Simulation summary

HSE06 on r2SCAN geometries run on amorphous InGaZnO4 (a-InGaZnO4), Zn atom (bonded to 4 O; 2.94 Å from the defect) at an O vacancy holding one H (charge +1; as H on metal; the missing O was bonded to 1 In, 1 Ga and 1 Zn; nearest metals Ga at 2.0 Å, Zn at 2.0 Å, In at 2.5 Å, Zn at 3.2 Å and In at 3.4 Å) (remark: such values missed their lab check; a learned potential made the glass; the sign means little, as η is near 1) finished: ⁶⁷Zn NQCC (C_Q) = -20.8 MHz